First-principles data

r2SCAN gives Si5C3 (space group R3m, rhombohedral) (+2% uniaxial strain along [0001]) a lowest optical phonon at the zone centre (negative if imaginary) of 109.7 cm⁻¹. CHGNet 0.3.0 (machine-learned potential) predicts that CoPd3 (space group P4/mmm, tetragonal) (+2% biaxial strain in the (001) plane, other dimensions held) has a lowest optical phonon at the zone centre (negative if imaginary) of 68.92 cm⁻¹. PBEsol predicts that TiCoAl (space group I4mm, tetragonal) has a lowest optical phonon at the zone centre (negative if imaginary) of 192.7 cm⁻¹, a resistivity from phonons at 300 K (in the basal plane) of 43.77 μΩ cm, a resistivity from phonons at 300 K (along c) of 31.83 μΩ cm, an electron-phonon coupling constant λ of 0.469 and an electrons' mean free path at 300 K of 3.824 nm. rVV10 gives Ta2AgBr12 (space group P-1) an energy of formation of -1.07 eV/atom. HSE06+D3(BJ) gives Pt3SeS5 (space group R3) (remark: doubtful: it relaxed to a cell whose proportions differ from the given one's by over 8%) a theoretical band gap of 0.47 eV. PBEsol gives Ge2Si (space group I-4m2, tetragonal) a volume of 21.8 Å³/atom. r2SCAN+rVV10+SOC gives tetragonal MoB (+1.6% biaxial strain in the (100) plane) a density of states within about 0.2 eV of the Fermi level of 0.329 states/eV per atom, an energy relative to the unstrained cell of 10.37 meV/atom and a mean in-plane stress, positive in tension of 9.864 GPa. r2SCAN+D4 predicts that alpha-B (space group R-3m, rhombohedral) (+2.4% biaxial strain in the (0001) plane) has a theoretical band gap of 1.94 eV. As measured, unstrained B (β, R-3m) has a band gap of 1.5 eV (300 K). PET-OMAD-S (machine-learned potential) gives Zn4SSe3 (space group P3m1, trigonal) (-0.5% biaxial strain in the (0001) plane) a volume of 21.4 Å³/atom. OFR2 gives CuHf2Bi3 (space group P-4m2, tetragonal) a volume of 22.9 Å³/atom. GW (G0W0@PBE) predicts that TaReS3Te (space group P3m1, trigonal) has a density of states within about 0.2 eV of the Fermi level of 0.781 states/eV per atom. rev-vdW-DF2 gives Mn2Co3Al (space group Cmmm, orthorhombic) a density of states within about 0.2 eV of the Fermi level of 0.477 states/eV per atom, a spin polarisation near the Fermi level of 84.35 % and a largest spin moment on one atom of 2.673 μB.